At the RPBE level, the samarium nickel antimonide SmNi2Sb2 [No. 129] (remark: +1.15 eV on another face) shows an adsorption energy of H less that of CO by RPBE of 0.92 eV.